First-principles data

Compound & Symmetry & System & Method & Remark & Result & experiment \\
\hline
InGa$_4$P$_4$Sb & R3m, No. 160 & - & hybrid DFT (HSE06) & - & theoretical lowest direct bandgap 0.603 eV; harmonic average of the effective mass of holes over crystal directions 0.201 m0 & - \\
GaAl$_2$P$_3$ & I$\bar{4}$m2, No. 119 & (001) biaxial strain, ε = -2% & DFT (r2SCAN) & - & theoretical lowest direct bandgap 2.265 eV & - \\
BiSeO & I4/mmm, No. 139 & pressure: 2 GPa & DFT-PBEsol & - & theoretical lowest direct bandgap 0.511 eV & - \\
GaAlAs$_2$ & Cm, No. 8 & - & evGW@r2SCAN & - & theoretical lowest direct bandgap 2.015 eV & - \\
AgBSe$_2$ & Cc, No. 9 & pressure: 4 GPa & DFT-PBEsol & - & theoretical lowest direct bandgap 1.083 eV & - \\
HgGa$_4$P$_4$Se & R3m, No. 160 & - & hybrid DFT (HSE06) & - & theoretical lowest direct bandgap 1.657 eV & - \\
chalcopyrite ZnSiP2 & I-42d & - & r2SCAN+D3(BJ)-ATM & - & theoretical lowest direct bandgap 1.530 eV & smallest direct gap 3.03 eV (80 K, thermoreflection) \\
Cu$_2$YBiO$_6$ & R3, No. 146 & - & hybrid DFT (HSE06) & doubtful & theoretical lowest direct bandgap 1.548 eV; largest on-site spin moment 0.900 μ_B & - \\
Mg$_2$SiTe$_4$ & I$\bar{4}$2m, No. 121 & - & revM11 & - & theoretical lowest direct bandgap 7.196 eV & - \\
ScIn$_2$AlN$_4$ & Cmmm, No. 65 & uniaxial strain ε = -3% along [001] & hybrid DFT (HSE06) & - & theoretical lowest direct bandgap 2.374 eV & - \\
Cd$_2$Zn$_2$Se$_3$Te & R3m, No. 160 & - & DFT-PBEsol & - & theoretical lowest direct bandgap 0.388 eV & - \\
SnSi$_5$ & I$\bar{4}$m2, No. 119 & - & WC & - & theoretical lowest direct bandgap 0.316 eV & - \\
Ba$_2$La$_2$AgAuSe$_2$Te$_4$ & Amm2, No. 38 & - & hybrid DFT (HSE06) & - & theoretical lowest direct bandgap 1.876 eV & - \\
AgGaSO5 & C2/c & - & AM05 & - & theoretical lowest direct bandgap 2.122 eV & - \\
HfSnPtSe$_6$ & Cm, No. 8 & in the unit cell of TiSnPtSe$_6$ & evGW@r2SCAN & - & theoretical lowest direct bandgap 1.813 eV & - \\
NaIrSSe & R3m, No. 160 & - & DFT (r2SCAN) & - & theoretical lowest direct bandgap 0.765 eV & - \\